Computed values

We ran LDA on layered hexagonal (held flat) AlN with Mg on 18.8% of the cation sites and compensating vacancies on 6.25% of the N sites (stress-free, one quasi-random Al39Mg9N45 cell) (remark: not checked against measurements) and found that its a-axis lattice parameter is 3.337 Å and its c-axis lattice parameter is 4.135 Å.